DFT results

| compound | system | functional | remark | result |
|---|---|---|---|---|
| Pca2_1 Hf0.5Zr0.5O2 (111) slab in vacuum (8 cation layers) | [001] polar axis, Hf and Zr on alternating atomic planes, pristine surfaces | r²SCAN+rVV10 | not checked against measurements | mean bond distance from O to its 2 nearest-neighbor cations at the surface the polarization points toward 2.05 Å; mean Bader charge qB of μ_2-O at the surface on the positive side of the polarization -1.31 e; mean bond distance from O to its 3 nearest-neighbor cations at the surface the polarization points toward 2.15 Å; mean Bader charge qB of μ_3-O at the surface on the positive side of the polarization -1.34 e; mean bond distance from O to its 4 nearest-neighbor cations at the surface the polarization points toward 2.18 Å; mean Bader charge qB of μ_4-O at the surface on the positive side of the polarization -1.35 e |
| a free-standing (001) film of 2 cation layers cut from α-PbO2-type (Pbcn) TiO2 | indexed on a 4.5 × 5.5 × 4.9 Å cell, bare | r²SCAN+rVV10 | not checked against measurements; the film left that phase as it relaxed, and what it became depends on the search | average bond length of 2-fold coordinated surface O 1.82 Å; avg. Bader charge of surface O (CN = 2) -1.09 e; average bond length of 3-fold coordinated surface O 2.00 Å; avg. Bader charge of surface O (CN = 3) -1.19 e |
| Pca2_1 ZrO2 (111) slab in vacuum (5 cation layers) | polarization along c, per 46 Å² cell: 1 H2O on each side, 1 H⁺ removed from the positive side and added to the negative side | r²SCAN+rVV10 | not checked against measurements | mean bond distance from O to its 2 nearest-neighbor cations at the surface the polarization points toward 2.03 Å; mean Bader charge qB of μ_2-O at the surface on the positive side of the polarization -1.28 e; mean bond distance from O to its 3 nearest-neighbor cations at the surface the polarization points toward 2.18 Å; mean Bader charge qB of μ_3-O at the surface on the positive side of the polarization -1.33 e; mean bond distance from O to its 4 nearest-neighbor cations at the surface the polarization points toward 2.20 Å; mean Bader charge qB of μ_4-O at the surface on the positive side of the polarization -1.35 e |
| slab model of the orthorhombic Pbcn HfO2 (111) surface (free-standing, 5 cation layers) | Miller indices based on a 4.9 × 5.7 × 5.2 Å unit cell, relaxed in-plane lattice constants, areas taken before relaxation, unpassivated | r²SCAN+rVV10 | not checked against measurements; the film left that phase as it relaxed, and what it became depends on the search | average bond length of 2-fold coordinated surface O 1.98 Å; avg. Bader charge of surface O (CN = 2) -1.26 e; average bond length of 3-fold coordinated surface O 2.13 Å; avg. Bader charge of surface O (CN = 3) -1.33 e; average bond length of 4-fold coordinated surface O 2.19 Å; avg. Bader charge of surface O (CN = 4) -1.34 e |
| unsupported (001) thin film of β-phase (C2/m) Ga2O3 with a thickness of 6 cation layers | indexed with a = 12.2 Å, b = 3.0 Å, c = 5.8 Å, (2×1) slab, each surface with 1 adsorbed H2O per 37 Å² | r²SCAN+rVV10 | not checked against measurements | average bond length of 2-fold coordinated surface O 1.89 Å; avg. Bader charge of surface O (CN = 2) -1.23 e; average bond length of 3-fold coordinated surface O 1.91 Å; avg. Bader charge of surface O (CN = 3) -1.28 e; average bond length of 4-fold coordinated surface O 2.01 Å; avg. Bader charge of surface O (CN = 4) -1.31 e |
| free-standing (10-10) film of 3 cation layers cut from hexagonal (P-3m1) La2O3 | clean slab, indexed to a 3.9 × 3.9 × 6.1 Å bulk cell | r²SCAN+rVV10 | not checked against measurements | average bond length of 2-fold coordinated surface O 2.22 Å; avg. Bader charge of surface O (CN = 2) -1.35 e; average bond length of 4-fold coordinated surface O 2.47 Å; avg. Bader charge of surface O (CN = 4) -1.39 e |
| a free-standing (101) film of 6 cation layers cut from rutile (P42/mnm) SnO2 | in-plane lattice relaxed, with areas as cut, bare | r²SCAN+rVV10 | not checked against measurements | average bond length of 2-fold coordinated surface O 1.98 Å; avg. Bader charge of surface O (CN = 2) -1.20 e; average bond length of 3-fold coordinated surface O 2.11 Å; avg. Bader charge of surface O (CN = 3) -1.27 e |